First-principles data

We ran rev-vdW-DF2 on an adlayer of (CH3)3CN on Mo(111) (1.2 nm² cell) and found that its φ (coverage 3.3 nm⁻²) is 2.88 eV, its Δq_Bader per adsorbate (mean, negative for electron gain) at 3.3 nm⁻² is -0.95 e, its φ (coverage 4.2 nm⁻²) is 2.96 eV and its Δq_Bader per adsorbate (mean, negative for electron gain) at 4.2 nm⁻² is -0.89 e.
When a-HfO2/a-InGaZnO4 interface with a nearby oxygen vacancy (2.7 Å from interface 1 in a-InGaZnO4, coordinated by 1 Ga, 1 In and 1 Zn) is calculated with TASK (remark: one site in one model; a lower structure may be missing; the same calculation in HSE06 missed its lab check), the effective correlation energy U for defect charge q = +1 is -0.57 eV.
When the reaction Al(dmap)I2* → Al(dmap)I* + I* on Al/Ni-terminated NiAl(110) (dmap: 1-dimethylamino-2-propoxide) is calculated with optB88-vdW//rev-vdW-DF2 (remark: the same calculation in rev-vdW-DF2 missed its lab check; a bond is so stretched that an adsorbate may be little more than its pieces; the barrier may be far too high, as the path may not begin at the reactant's lowest pose; the path may not begin at the reactant's pose; no saddle was found on the path), the barrier along the proposed path, relative to the adsorbed reactant is 0.56 eV.
We ran ωB97M-V//ωB97X-D3(BJ) on the gas-phase dissociation B(NHMe)3⁺ → B(NHMe)2⁺ + NHMe (remark: not checked against measurements) and found that its dissociation energy at 0 K is 2.31 eV.
When an O atom (bonded to 3 In and 1 Zn; 3.59 Å from the defect) at interstitial H (charge -1; as a hydroxyl; nearest metals Ga at 2.5 Å, Zn at 2.5 Å, Ga at 2.9 Å, Zn at 2.9 Å and Zn at 3.2 Å) in low-density amorphous structure of InGaZnO4 at 4.75 grams per cubic centimetre is calculated with HSE06 on r2SCAN geometries (remark: such values missed their lab check; a learned potential made the glass; metals trap two of the electrons, and in HSE06 such forms are almost never as stable as charge +1; includes a lasting rearrangement of the glass; the sign means little, as η is near 1), the ¹⁷O QCC (C_Q) is 3.34 MHz.
When the reaction O-H* + SnCl4 → O-SnCl3* + HCl on methyl-terminated amorphous SiO2 with residual OH (2.8 Si-CH3 and 1.4 OH per nm²), a model of SiOCH (in-plane cell area 1.45 nm², pressure of the gas 10 Pa) is calculated with transition-state theory on rev-vdW-DF2//r2SCAN+rVV10 (remark: not checked against measurements; one patch of a glass that a learned potential made; the slab may have a lower form), the −kB d ln k_des/d(1/T) of the gaseous product at 250 °C is 0.21 eV and the log10 of the desorption rate constant of the gaseous product in s⁻¹ at 250 °C is 12.4.
When the reaction [C5H7O2]* + MoCp2H2 → H* + [C5H7O2]MoH(C5H5)2* (MoCp2H2 = bis(cyclopentadienyl)dihydridomolybdenum) at a full inhibitor layer of acetylacetone (enol) (bound by Hacac → C5H7O2* + ½ H2; 3.4 per nm²) on bare (100) face of TiN (1.78 nm² of surface per supercell) is calculated with optB88-vdW//r2SCAN+rVV10 (remark: not checked against measurements; a structure isn't fully relaxed; from a constrained structure, not a true saddle), the TS energy relative to separated reactants is 5.39 eV and the activation barrier from the adsorbed state is 6.11 eV.
When the Mo adatom on Al/Mo-terminated A15 Mo3Al(211) (ideal cut, lowest-energy termination) is calculated with RPBE (remark: not checked against measurements; this ideal face wouldn't be stable in equilibrium), the effective formation energy E_f,eff at T = 300 °C, referenced to the stoichiometric bulk is 0.43 eV.